Task: estimate the r2SCAN result for Ca2Au6Ge3 [R-3c].
Answer: calculated density 11.06 g/cm^3, energy relative to competing phases 69 meV atom⁻¹, cohesive energy of the solid 3.69 eV/atom and DOS at the Fermi level 0.31 per eV per atom

Task: estimate the r2SCAN+rVV10 result for Tl₂CeSe₃ (thallium cerium selenide) [P2₁/m].
Answer: calculated density 7.11 g/cm^3, energy relative to competing phases 24 meV atom⁻¹ and cohesive energy of the solid 4.02 eV/atom